[vdW-DF2] Zn3Mg2S2Se3 in Imm2, -1% biaxial strain in the (010) plane: effective mass of electrons = 0.17 m_0
[PBEsol] Ti4ZrSiN2 in P-6m2: V/N = 13.3 Å3/atom
[MACE-MPA-0 (machine-learned potential)] InGaAl10N10As2 in P1, +2% uniaxial strain along [100]: V/N = 12.9 Å3/atom
[PBEsol] Fe3Cr5 in Cmmm: cell length a = 5.655 Å, b = 7.932 Å, unit-cell parameter c = 3.904 Å, volumetric mass density = 8.108 g/cc, nearest-neighbor distance averaged over all atoms = 2.404 Å
[MACE-MPA-0 (machine-learned potential)] Bi3AgO6 in P2/m (remark: without LO-TO splitting): highest optical phonon frequency at Γ = 522 1/cm
[PBEsol] WMoRb2Cl12 in R-3m, +4.5% biaxial strain in the (0001) plane: V/N = 29.3 Å3/atom
[HSE06+D3] C8H4As2 in P21/c, at 4 GPa: theoretical direct gap Eg,dir = 1.457 eV
[HSE06] Al3InPAs3 in Pmm2, -2.4% uniaxial strain along [001], other dimensions held: theoretical direct gap Eg,dir = 1.945 eV, E(ε) − E(0) = 4.794 meV atom⁻¹, uniaxial stress (+ tensile, − compressive) = -2.722 GPa
[PBEsol] Pt6CrV in P4/mmm: net spin moment = 0.49 μ_B/atom
[r²SCAN] uranium antimonide (USb) in Fm-3m (remark: doubtful): modulus of rigidity (Hill average) = 29.71 GPa, aggregate Young's modulus Y (VRH) = 75.88 GPa, stiffness matrix element C11 = 160.0 GPa, stiffness matrix element C12 = 5.01 GPa, stiffness matrix element C44 = 13.59 GPa, VRH Poisson's ratio = 0.277
[rSCAN] WC-type tungsten mononitride: DOS near EF (about ±0.2 eV) = 0.486 states/eV per atom, mean Fermi velocity ⟨vF⟩ = 7.388 10⁵ m/s
[PBEsol+D3(BJ)] Al6NAs5 in R3: theoretical direct gap Eg,dir = 0.417 eV
[rigid-ion Morse (force field)] TiSr3GeO7 in I4mm: stiffness matrix element C44 = 64.47 GPa, VRH Poisson's ratio = 0.289, longitudinal wave velocity of the polycrystalline aggregate = 6.618 km/s, aggregate shear-wave velocity VS = 3.603 km/s, ΘD (elastic) = 512.3 K
[PBEsol+DMFT] Ti2Co3Mg2 in R3m: highest long-lived on-site d-electron moment in the paramagnetic (PM) phase = 0.826 μB, largest equal-time local magnetic moment of any d shell = 1.696 μB, mass enhancement factor = 1.805
[PBEsol] Si5C in P2/m, -2.25% biaxial strain in the (001) plane, other dimensions held: DOS near EF (about ±0.4 eV) = 0.151 states/eV per atom
[PBEsol] PtFe3O in Pm-3m, spins 120° order: net spin moment = 0.00 μ_B/atom